DFT results

* WS$_{3}$ in Imma, #74: DFT-PBE cell volume per atom 19.7 Å³ per atom